According to TM, B1 C3 Mo4 Ta2 (Amm2, no. 38) (remark: doubtful: the cell and its end members may not have kept one structure) has a mixing energy relative to TaMo<sub>2</sub>B<sub>2</sub> and TaMo<sub>2</sub>C<sub>2</sub> in the P4/mbm structure of 26.40 meV per atom.

According to r²SCAN, B1 C1 Mo2 Ta1 (Pmc2<sub>1</sub>, no. 26) (remark: doubtful: the cell and its end members may not have kept one structure) has a mixing energy relative to TaMo<sub>2</sub>B<sub>2</sub> and TaMo<sub>2</sub>C<sub>2</sub> in the P4/mbm structure of 56.79 meV per atom.